Relaxed structures from a DFT study of interstitial O at the coincidence interface of Si-terminated CoSi2(111) with Si-terminated 3C-SiC(111)

They can include metastable forms and reference structures, such as a clean host or a free molecule. Learned potentials proposed many of the starting structures, and made any amorphous part.

A periodic cell (C52Co36OSi124), relaxed in r2SCAN with the first 53 atoms held:
213
Lattice="11.2757 0 0 -5.6379 9.765 0 0 0 22.6216" pbc="T T T"
Co 0.56 2.131 0.224
Co 3.724 2.077 0.18
Co 7.621 2.184 0.18
Co 5.58 5.506 0.18
Co -4.067 8.218 0.224
Co 3.518 9.182 0.224
Co -1.726 5.23 0.847
Co 1.977 5.653 0.847
Co -0.24 8.648 0.847
Si 2.005 0.775 1.145
Si 9.608 1.346 1.145
Si 5.312 7.645 1.145
Si 5.624 1.184 1.162
Si 0.259 4.25 1.183
Si 3.857 4.306 1.162
Si 7.444 4.276 1.162
Si -2.081 7.419 1.183
Si 1.834 7.861 1.183
Si 0.004 0 19.827
Si 6.062 1.487 19.945
Si 0.769 2.977 19.949
Si 3.901 3.776 19.945
Si 6.963 4.503 19.945
Si -3.438 7.615 19.949
Si 2.681 8.939 19.949
Si 2.999 0.852 20.002
Si 9.044 2.169 20.002
Si -1.332 5.279 19.962
Si 1.738 5.97 19.962
Si 4.882 6.745 20.002
Si -0.395 8.283 19.962
C -0.994 3.494 20.524
C 2.13 4.197 20.493
C -3.062 5.826 20.493
C 3.115 7.154 20.524
C -2.11 8.883 20.524
C 0.944 9.508 20.493
C 9.593 0.386 20.564
C 1.181 1.268 20.564
C 4.352 2.074 20.629
C 7.309 2.729 20.629
C 5.264 4.963 20.629
C 0.004 6.51 20.604
C 6.151 8.112 20.564
Si 5.642 3.255 22.177
Si 0.004 0 22.281
Si 2.08 3.745 22.298
Si -3.429 6.095 22.298
Si 1.361 9.69 22.298
Si -1.45 3.329 22.35
Si 3.486 6.842 22.35
Si -2.024 9.36 22.35
Si 0.004 6.51 22.529
Si 0.109 2.129 2.624
Si 3.706 2.128 2.602
Si 7.502 2.155 2.601
Si 5.578 5.432 2.599
Si -3.897 8.54 2.621
Si 3.669 8.8 2.627
Si 1.79 5.347 2.987
Si -2.011 5.423 2.981
Si -0.026 8.655 2.997
Co 1.883 0.956 3.391
Co 5.614 1.087 3.412
Co 9.414 1.165 3.393
Co -0.113 4.279 3.443
Co 3.713 4.287 3.413
Co 7.385 4.309 3.429
Co 1.867 7.556 3.442
Co 5.465 7.578 3.395
Co -1.961 7.601 3.477
Si 7.519 0.027 4.235
Si 1.834 3.147 4.232
Si 5.557 3.217 4.228
Si 7.362 6.5 4.24
Si 5.579 9.741 4.219
Si 9.278 3.244 4.287
Si -0.071 6.473 4.315
Si 3.704 6.451 4.297
Si -1.914 9.761 4.281
Si 1.784 1.024 5.735
Si 5.535 1.046 5.743
Si 9.312 1.065 5.729
Si 3.672 4.32 5.745
Si 7.427 4.286 5.738
Si 5.528 7.557 5.731
Si -0.083 4.296 5.763
Si -1.971 7.538 5.778
Si 1.79 7.564 5.76
Co 1.798 3.227 6.508
Co 5.539 3.215 6.494
Co 9.311 3.232 6.545
Co 7.435 6.44 6.519
Co -1.982 9.696 6.545
Co 1.768 9.723 6.521
Co 5.515 9.72 6.52
Co -0.081 6.467 6.575
Co 3.648 6.489 6.573
Si 3.67 2.119 7.245
Si 7.425 2.14 7.215
Si 5.532 5.373 7.225
Si -0.085 2.127 7.292
Si -3.892 8.617 7.256
Si 3.619 8.657 7.343
Si -1.947 5.37 7.364
Si 1.787 5.385 7.368
Si -0.117 8.625 7.369
Si 5.446 3.175 8.772
Si 9.334 3.221 8.809
Si 1.8 3.264 8.795
Si 7.478 6.324 8.796
Si -0.1 6.451 8.841
Si 3.603 6.535 8.838
Si -2.052 9.57 8.797
Si 1.679 9.735 8.801
Si 5.419 9.683 8.755
Co 7.379 2.157 9.43
Co 5.497 5.371 9.443
Co 3.62 2.01 9.474
Co -3.987 8.459 9.509
Co -0.029 2.126 9.58
Co -1.845 5.306 9.802
Co 1.796 5.484 9.788
Co -0.229 8.573 9.828
Co 3.505 8.786 9.794
Si 5.572 1.062 10.154
Si 9.264 1.238 10.228
Si 3.668 4.232 10.179
Si 7.382 4.302 10.162
Si 5.334 7.492 10.206
Si 1.708 7.626 10.206
Si 0.042 4.223 10.263
Si -2.135 7.464 10.255
Si 1.249 0.605 10.502
O 2.75 1.188 11.051
Si -1.335 5.278 12.29
Si 1.764 5.968 12.288
Si -0.35 8.32 12.259
Si 2.753 8.969 12.321
Si -3.373 7.581 12.445
Si 0.131 0.037 12.536
Si 6.105 1.494 12.456
Si 9.137 2.192 12.461
Si 0.82 3.038 12.493
Si 3.931 3.804 12.483
Si 6.992 4.507 12.473
Si 4.882 6.797 12.456
Si 3.066 0.867 12.649
C 0.018 6.522 12.93
C 3.104 7.222 13.001
C -2.089 8.853 13.047
C 0.978 9.511 12.992
C 9.634 0.466 13.084
C 4.397 2.061 13.118
C 7.41 2.737 13.063
C -0.908 3.52 13.054
C 2.175 4.258 13.059
C 5.264 5.032 13.07
C -3.011 5.795 13.053
C 6.178 8.043 13.102
C 1.333 1.34 13.215
Si -0.87 3.523 14.942
Si -2.998 5.777 14.945
Si 0.025 6.52 14.852
Si 3.074 7.25 14.901
Si -2.11 8.793 14.941
Si 0.924 9.507 14.902
Si 9.581 0.484 14.962
Si 1.316 1.304 15.047
Si 4.381 2.041 15.001
Si 7.407 2.747 14.96
Si 2.184 4.276 14.955
Si 5.25 5.031 14.965
Si 6.138 8.028 14.977
C 0.441 4.777 15.533
C -1.692 7.031 15.532
C 1.333 7.751 15.512
C 4.378 8.492 15.545
C 4.822 0.269 15.562
C 7.839 0.989 15.56
C -0.439 1.776 15.58
C 2.636 2.545 15.61
C 5.682 3.277 15.582
C 8.691 4.015 15.574
C 3.504 5.52 15.563
C 6.556 6.274 15.582
C -3.846 9.298 15.572
Si -0.45 1.766 17.448
Si 0.434 4.773 17.433
Si -1.7 7.027 17.432
Si 1.323 7.749 17.42
Si 4.367 8.49 17.427
Si -3.862 9.293 17.445
Si 4.785 0.261 17.461
Si 7.817 0.971 17.452
Si 2.606 2.545 17.481
Si 5.664 3.267 17.461
Si 8.692 3.997 17.467
Si 3.502 5.529 17.462
Si 6.559 6.274 17.465
C 0.017 0.005 17.981
C 2.636 8.975 18.046
C 3.041 0.804 18.091
C 6.077 1.506 18.065
C 9.089 2.221 18.092
C 0.839 3.019 18.057
C 3.933 3.784 18.073
C 6.969 4.503 18.072
C -1.291 5.274 18.066
C 1.745 6.006 18.062
C 4.837 6.76 18.089
C -3.421 7.552 18.055
C -0.402 8.267 18.062

A slab (C52Co36OSi124, net moment 0.9 μB), relaxed in r2SCAN with the first 53 atoms held:
213
Lattice="11.2757 0 0 -5.6379 9.765 0 0 0 33.52" pbc="T T F"
Si 0.004 0 13.895
Si 6.061 1.487 14.012
Si 0.769 2.977 14.017
Si 3.901 3.776 14.012
Si 6.963 4.503 14.012
Si -1.332 5.278 14.03
Si 1.738 5.97 14.03
Si -3.438 7.615 14.017
Si -0.395 8.283 14.03
Si 2.681 8.939 14.017
Si 2.999 0.852 14.07
Si 9.044 2.168 14.07
Si 4.882 6.745 14.07
C 9.593 0.386 14.632
C 1.181 1.268 14.632
C -0.994 3.494 14.591
C 2.13 4.197 14.561
C -3.062 5.826 14.561
C 3.115 7.154 14.591
C 6.151 8.112 14.632
C -2.11 8.883 14.591
C 0.944 9.508 14.561
C 4.352 2.074 14.696
C 7.309 2.729 14.696
C 5.264 4.963 14.696
C 0.004 6.51 14.671
Si 5.642 3.255 16.244
Si 0.004 0 16.348
Si -1.45 3.329 16.417
Si 2.08 3.745 16.365
Si -3.429 6.095 16.365
Si 3.485 6.842 16.417
Si -2.024 9.36 16.417
Si 1.361 9.69 16.365
Si 0.004 6.51 16.596
Co 0.56 2.131 16.913
Co 3.724 2.077 16.869
Co 7.621 2.183 16.869
Co 5.58 5.505 16.869
Co -4.067 8.218 16.913
Co 3.518 9.182 16.913
Co -1.726 5.23 17.536
Co 1.977 5.653 17.536
Co -0.24 8.648 17.536
Si 2.005 0.775 17.835
Si 9.608 1.346 17.835
Si 5.312 7.645 17.835
Si 5.624 1.184 17.851
Si 0.259 4.25 17.872
Si 3.857 4.306 17.851
Si 7.444 4.276 17.851
Si -2.081 7.419 17.872
Si 1.834 7.861 17.872
O 3.1 0.686 4.803
Si 3.05 0.764 6.348
Si 0.022 0.014 6.509
Si 6.047 1.526 6.501
Si 9.105 2.254 6.496
Si 0.882 2.993 6.507
Si 3.916 3.743 6.522
Si 6.944 4.507 6.512
Si -1.315 5.242 6.485
Si 1.757 6.002 6.483
Si 4.787 6.758 6.494
Si -3.455 7.505 6.497
Si 2.615 9.008 6.486
Si -0.453 8.275 6.81
C 9.539 0.497 7.084
C 1.322 1.252 7.092
C 4.329 1.998 7.114
C 7.374 2.751 7.103
C -0.86 3.505 7.086
C 2.177 4.259 7.091
C 5.213 5.011 7.104
C -3.027 5.752 7.109
C 0.004 6.518 7.054
C 3.044 7.259 7.082
C 6.089 8.016 7.08
C -2.168 8.766 7.102
C 0.859 9.513 7.069
Si 9.543 0.494 8.986
Si 1.304 1.263 8.977
Si 4.333 2.011 8.998
Si 7.372 2.753 9.003
Si -0.868 3.502 8.986
Si 2.178 4.261 8.997
Si 5.215 5.011 9.005
Si -3.026 5.75 9.007
Si 0.004 6.507 9.016
Si 3.046 7.258 8.988
Si 6.087 8.012 8.985
Si -2.172 8.765 9.017
Si 0.862 9.516 9.027
C 4.763 0.253 9.629
C 7.804 0.991 9.609
C -0.441 1.754 9.592
C 2.598 2.516 9.617
C 5.641 3.255 9.617
C 8.682 3.996 9.623
C 0.434 4.76 9.599
C 3.478 5.517 9.618
C 6.523 6.262 9.615
C -1.726 7.01 9.617
C 1.307 7.757 9.607
C 4.347 8.502 9.589
C -3.895 9.276 9.597
Si 4.755 0.258 11.531
Si 7.801 0.971 11.516
Si -0.453 1.753 11.482
Si 2.584 2.528 11.512
Si 5.642 3.257 11.506
Si 8.682 3.986 11.525
Si 0.425 4.761 11.508
Si 3.487 5.522 11.523
Si 6.539 6.268 11.514
Si -1.722 7.017 11.515
Si 1.31 7.75 11.512
Si 4.353 8.492 11.484
Si -3.888 9.285 11.489
C 0.003 0 12.038
C 3.018 0.795 12.145
C 6.059 1.501 12.123
C 9.085 2.213 12.142
C 0.828 3.008 12.109
C 3.913 3.773 12.122
C 6.954 4.495 12.122
C -1.302 5.264 12.13
C 1.734 6.001 12.128
C 4.821 6.758 12.143
C -3.443 7.548 12.113
C -0.42 8.263 12.13
C 2.626 8.977 12.11
Si 0.162 2.144 19.316
Si 3.758 2.141 19.304
Si 7.552 2.185 19.305
Si 5.616 5.449 19.305
Si -3.858 8.56 19.316
Si 3.707 8.833 19.317
Si 1.87 5.369 19.684
Si -1.926 5.472 19.683
Si 0.062 8.711 19.683
Co 1.944 0.965 20.085
Co 5.683 1.144 20.129
Co 9.477 1.203 20.085
Co -0.042 4.301 20.149
Co 3.783 4.284 20.125
Co 7.457 4.355 20.127
Co 5.504 7.608 20.085
Co 1.939 7.585 20.151
Co -1.891 7.661 20.151
Si 0.003 0.004 20.915
Si 7.594 0.067 20.938
Si 1.898 3.165 20.936
Si 7.43 6.548 20.938
Si 3.814 0.049 20.997
Si 5.64 3.263 20.97
Si 9.337 3.283 20.996
Si 3.771 6.45 20.994
Si 0.002 6.515 21.005
Si 1.894 1.063 22.445
Si 9.423 1.11 22.445
Si 5.617 7.606 22.445
Si 5.657 1.101 22.478
Si -0.001 4.335 22.485
Si 3.768 4.33 22.476
Si 7.509 4.35 22.478
Si -1.877 7.611 22.486
Si 1.897 7.599 22.486
Co 0.007 0.004 23.217
Co 7.544 0.009 23.214
Co 1.879 3.241 23.212
Co -3.765 6.531 23.213
Co 3.782 0.011 23.257
Co -1.885 3.271 23.256
Co 5.644 3.261 23.254
Co 0.006 6.515 23.251
Co 3.761 6.498 23.255
Si -0.002 2.175 24.03
Si 3.76 2.175 24.04
Si 7.527 2.172 24.04
Si 5.645 5.437 24.04
Si -3.748 8.693 24.032
Si 3.769 8.677 24.031
Si -1.881 5.445 24.054
Si 1.876 5.417 24.052
Si 0.022 8.684 24.054
Si 0.006 0.005 25.533
Si 7.528 0.006 25.531
Si 1.883 3.257 25.529
Si -3.754 6.519 25.531
Si 0.007 6.515 25.547
Si 3.771 0.003 25.554
Si -1.874 3.266 25.554
Si 5.644 3.261 25.563
Si 3.759 6.513 25.552
Co 0.008 2.173 26.316
Co 3.762 2.18 26.323
Co 7.521 2.172 26.324
Co -1.881 5.439 26.343
Co 1.883 5.419 26.342
Co 5.649 5.431 26.323
Co -3.755 8.685 26.317
Co 0.018 8.688 26.343
Co 3.766 8.689 26.316
Si 1.887 1.088 26.974
Si 5.642 1.091 26.991
Si 9.405 1.093 26.976
Si -0.002 4.344 26.996
Si 3.767 4.347 26.989
Si 7.524 4.344 26.99
Si -1.869 7.61 26.997
Si 1.893 7.593 26.996
Si 5.643 7.602 26.975

A slab (C52Co36OSi124, net moment 1 μB), relaxed in r2SCAN with the first 53 atoms held:
213
Lattice="11.2757 0 0 -5.6379 9.765 0 0 0 33.52" pbc="T T F"
Si 0.004 0 13.895
Si 6.061 1.487 14.012
Si 0.769 2.977 14.017
Si 3.901 3.776 14.012
Si 6.963 4.503 14.012
Si -1.332 5.278 14.03
Si 1.738 5.97 14.03
Si -3.438 7.615 14.017
Si -0.395 8.283 14.03
Si 2.681 8.939 14.017
Si 2.999 0.852 14.07
Si 9.044 2.168 14.07
Si 4.882 6.745 14.07
C 9.593 0.386 14.632
C 1.181 1.268 14.632
C -0.994 3.494 14.591
C 2.13 4.197 14.561
C -3.062 5.826 14.561
C 3.115 7.154 14.591
C 6.151 8.112 14.632
C -2.11 8.883 14.591
C 0.944 9.508 14.561
C 4.352 2.074 14.696
C 7.309 2.729 14.696
C 5.264 4.963 14.696
C 0.004 6.51 14.671
Si 5.642 3.255 16.244
Si 0.004 0 16.348
Si -1.45 3.329 16.417
Si 2.08 3.745 16.365
Si -3.429 6.095 16.365
Si 3.485 6.842 16.417
Si -2.024 9.36 16.417
Si 1.361 9.69 16.365
Si 0.004 6.51 16.596
Co 0.56 2.131 16.913
Co 3.724 2.077 16.869
Co 7.621 2.183 16.869
Co 5.58 5.505 16.869
Co -4.067 8.218 16.913
Co 3.518 9.182 16.913
Co -1.726 5.23 17.536
Co 1.977 5.653 17.536
Co -0.24 8.648 17.536
Si 2.005 0.775 17.835
Si 9.608 1.346 17.835
Si 5.312 7.645 17.835
Si 5.624 1.184 17.851
Si 0.259 4.25 17.872
Si 3.857 4.306 17.851
Si 7.444 4.276 17.851
Si -2.081 7.419 17.872
Si 1.834 7.861 17.872
Si 0 -0.001 6.504
Si 3.037 0.752 6.504
Si 6.074 1.502 6.512
Si 9.109 2.252 6.503
Si 0.878 3.01 6.504
Si 3.914 3.759 6.513
Si 6.946 4.509 6.514
Si -1.298 5.26 6.5
Si 1.74 6.007 6.501
Si 4.777 6.759 6.506
Si -3.462 7.508 6.505
Si -0.429 8.264 6.5
Si 2.599 9.009 6.505
C 9.538 0.496 7.092
C 1.301 1.254 7.092
C 4.338 2.002 7.103
C 7.377 2.755 7.103
C -0.861 3.506 7.087
C 2.179 4.26 7.102
C 5.214 5.01 7.108
C -3.026 5.757 7.105
C 0.006 6.51 7.09
C 3.041 7.258 7.093
C 6.081 8.011 7.093
C -2.161 8.764 7.091
C 0.868 9.514 7.103
Si 9.538 0.494 8.994
Si 1.3 1.259 8.994
Si 4.335 2.005 9.007
Si 7.377 2.75 9.007
Si -0.864 3.506 8.991
Si 2.174 4.265 9.006
Si 5.214 5.011 9.01
Si -3.023 5.756 9.007
Si 0.005 6.51 8.994
Si 3.04 7.258 8.995
Si 6.084 8.012 8.995
Si -2.161 8.765 8.994
Si 0.865 9.511 9.006
C 4.766 0.251 9.623
C 7.804 0.992 9.617
C -0.443 1.754 9.596
C 2.599 2.514 9.617
C 5.641 3.255 9.615
C 8.682 3.998 9.622
C 0.434 4.76 9.608
C 3.479 5.516 9.624
C 6.522 6.261 9.618
C -1.725 7.013 9.61
C 1.305 7.757 9.61
C 4.345 8.502 9.597
C -3.891 9.274 9.597
Si 4.756 0.255 11.525
Si 7.801 0.972 11.515
Si -0.453 1.754 11.487
Si 2.584 2.526 11.515
Si 5.642 3.255 11.508
Si 8.683 3.988 11.525
Si 0.425 4.761 11.507
Si 3.487 5.523 11.526
Si 6.54 6.268 11.516
Si -1.722 7.02 11.508
Si 1.308 7.75 11.508
Si 4.352 8.493 11.488
Si -3.887 9.284 11.487
C 0.004 0 12.04
C 3.018 0.794 12.146
C 6.059 1.5 12.123
C 9.085 2.214 12.146
C 0.829 3.007 12.113
C 3.913 3.772 12.123
C 6.954 4.494 12.123
C -1.302 5.266 12.13
C 1.734 6.001 12.13
C 4.822 6.758 12.146
C -3.442 7.547 12.114
C -0.421 8.264 12.131
C 2.625 8.977 12.113
Si 0.162 2.139 19.316
Si 3.755 2.134 19.301
Si 7.548 2.179 19.303
Si 5.615 5.441 19.304
Si -3.859 8.552 19.315
Si 3.704 8.825 19.316
Si 1.869 5.355 19.683
Si -1.927 5.459 19.685
Si 0.053 8.696 19.684
Co 1.941 0.957 20.086
Co 5.679 1.129 20.125
Co 9.474 1.195 20.083
Co 3.783 4.274 20.125
Co 7.451 4.344 20.13
Co 1.935 7.572 20.145
Co 5.502 7.6 20.083
Co -0.038 4.289 20.158
Co -1.897 7.65 20.16
Si 7.589 0.055 20.932
Si 1.902 3.155 20.947
Si 7.426 6.537 20.932
Si 5.638 9.76 20.902
Si 3.809 0.04 21.007
Si 5.636 3.247 20.98
Si 9.334 3.273 20.992
Si 3.768 6.441 20.99
Si -0.001 6.503 21.007
Si 1.893 1.05 22.441
Si 9.413 1.099 22.44
Si 5.612 7.587 22.44
Si 5.651 1.093 22.475
Si 0.008 4.319 22.492
Si 3.769 4.314 22.474
Si 7.498 4.332 22.48
Si -1.877 7.608 22.494
Si 1.894 7.586 22.477
Co 1.895 3.215 23.234
Co 3.755 6.481 23.247
Co 7.508 6.515 23.206
Co 1.897 9.761 23.204
Co 5.641 9.756 23.201
Co 3.777 0.019 23.278
Co 5.633 3.243 23.267
Co 9.387 3.26 23.25
Co 0.008 6.503 23.255
Si -0.005 2.154 24.005
Si 7.52 2.158 24.038
Si -1.884 5.431 24.047
Si 5.64 5.42 24.037
Si -3.758 8.681 24.007
Si 3.758 8.661 24.009
Si 3.774 2.168 24.121
Si 1.875 5.399 24.053
Si 0.016 8.672 24.052
Si 1.877 3.223 25.534
Si -1.877 3.252 25.542
Si -3.757 6.508 25.518
Si 3.756 6.503 25.536
Si 5.598 9.733 25.504
Si 1.89 9.756 25.516
Si 5.62 3.236 25.58
Si 0.01 6.502 25.553
Si -1.885 9.763 25.558
Co 0.011 2.136 26.284
Co 7.523 2.172 26.321
Co -1.889 5.423 26.337
Co 1.879 5.38 26.343
Co 5.661 5.418 26.321
Co -3.773 8.691 26.285
Co -0.005 8.68 26.341
Co 3.743 8.663 26.296
Co 3.782 2.182 26.511
Si 5.735 1.04 26.989
Si 9.393 1.071 26.96
Si -0.024 4.323 26.972
Si 7.535 4.338 26.988
Si 3.787 4.436 26.992
Si -1.888 7.585 26.972
Si 1.875 7.57 27.004
Si 5.632 7.588 26.96
Si 1.768 1.006 27.119
O 2.86 1.648 28.109

A slab (C52Co36OSi124, net moment 10.6 μB), relaxed in r2SCAN with the first 53 atoms held:
213
Lattice="11.2757 0 0 -5.6379 9.765 0 0 0 33.52" pbc="T T F"
Si 0.004 0 13.895
Si 6.061 1.487 14.012
Si 0.769 2.977 14.017
Si 3.901 3.776 14.012
Si 6.963 4.503 14.012
Si -1.332 5.278 14.03
Si 1.738 5.97 14.03
Si -3.438 7.615 14.017
Si -0.395 8.283 14.03
Si 2.681 8.939 14.017
Si 2.999 0.852 14.07
Si 9.044 2.168 14.07
Si 4.882 6.745 14.07
C 9.593 0.386 14.632
C 1.181 1.268 14.632
C -0.994 3.494 14.591
C 2.13 4.197 14.561
C -3.062 5.826 14.561
C 3.115 7.154 14.591
C 6.151 8.112 14.632
C -2.11 8.883 14.591
C 0.944 9.508 14.561
C 4.352 2.074 14.696
C 7.309 2.729 14.696
C 5.264 4.963 14.696
C 0.004 6.51 14.671
Si 5.642 3.255 16.244
Si 0.004 0 16.348
Si -1.45 3.329 16.417
Si 2.08 3.745 16.365
Si -3.429 6.095 16.365
Si 3.485 6.842 16.417
Si -2.024 9.36 16.417
Si 1.361 9.69 16.365
Si 0.004 6.51 16.596
Co 0.56 2.131 16.913
Co 3.724 2.077 16.869
Co 7.621 2.183 16.869
Co 5.58 5.505 16.869
Co -4.067 8.218 16.913
Co 3.518 9.182 16.913
Co -1.726 5.23 17.536
Co 1.977 5.653 17.536
Co -0.24 8.648 17.536
Si 2.005 0.775 17.835
Si 9.608 1.346 17.835
Si 5.312 7.645 17.835
Si 5.624 1.184 17.851
Si 0.259 4.25 17.872
Si 3.857 4.306 17.851
Si 7.444 4.276 17.851
Si -2.081 7.419 17.872
Si 1.834 7.861 17.872
O 3.102 0.683 4.802
Si 3.051 0.764 6.346
Si 0.024 0.013 6.504
Si 6.047 1.531 6.498
Si 9.104 2.253 6.495
Si 0.879 2.992 6.503
Si 3.914 3.743 6.515
Si 6.941 4.502 6.504
Si -1.316 5.24 6.485
Si 1.762 6.002 6.482
Si 4.786 6.757 6.492
Si -3.46 7.507 6.498
Si 2.623 9.009 6.486
Si -0.452 8.276 6.802
C 0.004 6.516 7.047
C 9.544 0.498 7.088
C 1.323 1.252 7.089
C 4.328 1.999 7.113
C 7.375 2.75 7.108
C -0.863 3.505 7.089
C 2.173 4.259 7.092
C 5.21 5.01 7.104
C -3.031 5.753 7.103
C 3.044 7.26 7.088
C 6.085 8.015 7.085
C -2.169 8.766 7.1
C 0.863 9.516 7.059
Si 9.545 0.495 8.989
Si 1.305 1.263 8.976
Si 4.333 2.011 8.996
Si 7.373 2.753 9.006
Si -0.869 3.502 8.989
Si 2.177 4.261 8.998
Si 5.214 5.01 9.006
Si -3.027 5.751 9.006
Si 0.003 6.506 9.012
Si 3.046 7.257 8.991
Si 6.085 8.011 8.989
Si -2.172 8.766 9.015
Si 0.863 9.517 9.022
C 4.764 0.253 9.625
C 7.804 0.99 9.609
C -0.44 1.754 9.593
C 2.598 2.516 9.616
C 5.641 3.255 9.617
C 8.681 3.997 9.623
C 0.433 4.76 9.599
C 3.478 5.516 9.619
C 6.522 6.261 9.615
C -1.726 7.01 9.614
C 1.306 7.757 9.603
C 4.346 8.502 9.592
C -3.895 9.275 9.595
Si 4.755 0.258 11.529
Si 7.8 0.971 11.516
Si -0.453 1.753 11.483
Si 2.584 2.528 11.511
Si 5.642 3.257 11.507
Si 8.682 3.987 11.525
Si 0.425 4.761 11.508
Si 3.488 5.522 11.524
Si 6.539 6.268 11.515
Si -1.722 7.017 11.514
Si 1.309 7.75 11.511
Si 4.353 8.492 11.486
Si -3.888 9.286 11.488
C 0.004 0 12.038
C 3.018 0.795 12.143
C 6.059 1.5 12.122
C 9.085 2.213 12.141
C 0.829 3.008 12.108
C 3.913 3.772 12.121
C 6.954 4.495 12.122
C -1.302 5.264 12.129
C 1.734 6.001 12.126
C 4.822 6.758 12.142
C -3.442 7.547 12.111
C -0.42 8.263 12.128
C 2.625 8.976 12.109
Si 0.162 2.142 19.316
Si 3.758 2.139 19.304
Si 7.553 2.184 19.305
Si 5.616 5.447 19.305
Si -3.858 8.559 19.317
Si 3.708 8.832 19.317
Si 1.871 5.365 19.683
Si -1.925 5.469 19.683
Si 0.063 8.707 19.683
Co 1.945 0.963 20.084
Co 5.684 1.141 20.128
Co 9.478 1.201 20.085
Co -0.041 4.298 20.149
Co 3.784 4.281 20.125
Co 7.457 4.353 20.127
Co 5.505 7.606 20.084
Co 1.941 7.581 20.15
Co -1.891 7.659 20.151
Si 0.004 0.002 20.915
Si 7.594 0.065 20.938
Si 1.899 3.162 20.937
Si 7.431 6.546 20.937
Si 3.814 0.047 20.997
Si 5.641 3.259 20.971
Si 9.338 3.28 20.996
Si 3.772 6.447 20.995
Si 0.003 6.512 21.005
Si 1.895 1.06 22.445
Si 9.424 1.107 22.444
Si 5.618 7.603 22.445
Si 5.657 1.097 22.478
Si 0 4.332 22.485
Si 3.769 4.327 22.476
Si 7.51 4.346 22.478
Si -1.876 7.608 22.486
Si 1.898 7.596 22.486
Co 0.008 0.001 23.217
Co 7.545 0.006 23.213
Co 1.88 3.237 23.212
Co -3.764 6.528 23.213
Co 3.783 0.007 23.257
Co -1.884 3.268 23.257
Co 5.645 3.257 23.254
Co 0.007 6.511 23.251
Co 3.762 6.494 23.255
Si -0.001 2.171 24.031
Si 3.761 2.171 24.04
Si 7.528 2.168 24.041
Si 5.646 5.433 24.04
Si -3.747 8.69 24.032
Si 3.77 8.674 24.031
Si -1.879 5.441 24.054
Si 1.877 5.414 24.053
Si 0.023 8.68 24.054
Si 0.008 0.002 25.533
Si 7.529 0.002 25.531
Si 1.884 3.253 25.53
Si -3.753 6.516 25.531
Si 0.008 6.511 25.547
Si -1.872 3.263 25.554
Si 5.645 3.257 25.563
Si 3.76 6.509 25.552
Si -1.866 9.764 25.554
Co 0.009 2.17 26.316
Co 3.764 2.176 26.323
Co 7.522 2.168 26.325
Co -1.88 5.435 26.343
Co 1.884 5.415 26.342
Co 5.65 5.428 26.323
Co -3.754 8.682 26.317
Co 0.019 8.685 26.343
Co 3.768 8.685 26.316
Si 1.888 1.085 26.975
Si 5.643 1.087 26.991
Si 9.406 1.089 26.976
Si -0.001 4.34 26.996
Si 3.768 4.343 26.989
Si 7.525 4.34 26.991
Si -1.868 7.606 26.997
Si 1.894 7.59 26.996
Si 5.644 7.598 26.975
